Simulation summary

InGa3Se3S (space group P3m1, #156), I_Se center (site 1 of 3), substitution level 1/12 by MACE-MPA-0 (machine-learned potential) (remark: doubtful: it includes the strain energy of another functional's geometry) => ΔE_sub 0.58 eV
ordered GaSb0.5As0.5 (space group P4mm, #99) by PET-OMAD-S (machine-learned potential) (remark: doubtful: it includes the strain energy of another functional's geometry) => formation energy per atom 0.01 eV/atom
rock-salt lanthanum monoarsenide(110) surface, thickness t = 10.9 Å by PBE+D3(BJ) => work function Φ 3.30 eV
RuIr2NiSi8 (space group Pmmm, #47) by PBE => DOS within ~0.4 eV of EF 0.347 states/eV per atom
IrCuAl4 (space group R-3m), neutral H interstitial, 24-atom cell by r2SCAN => DOS within ~0.4 eV of EF 0.343 states/eV per atom
2H-WSe2 (space group P63/mmc), neutral Se vacancy, 24-atom cell by PBE+D3(BJ) => average outward breathing displacement of the defect's nearest neighbours -0.078 angstrom, maximum host-atom displacement Δr_max 0.096 angstrom
ordered W0.5Mo0.5Si2, (100)-oriented film, t_film ≈ 8 Å, surface ∥ parent {001}_tet, As replacing the outermost Si by PBEsol => work function Φ 4.80 eV
FeCoNi2B4 (space group Pm, #6) by RPBE => DOS within ~0.4 eV of EF 0.394 states/eV per atom